Ruddlesden-Popper SnBa₂O₄ in #139 was studied in HSE06, where its formation energy equals -2.40 eV/atom. IrSi₅As₃ in #1 was studied in LDA, where its density equals 5.66 g/cm³. Sn₄La₃ in #63 was studied in r2SCAN, where its density equals 6.75 g/cm³, its energy above competing phases equals -1 meV/atom, its cohesive energy equals 4.41 eV/atom and its states at Fermi level equals 0.40 per eV per atom. Within r²SCAN0, alpha-cristobalite SiO₂ is found to have a magnetic moment of 0.00 μB/atom.